We ran PBEsol on NaYPo2 [#166] and found that its volume is 32.9 A^3/atom.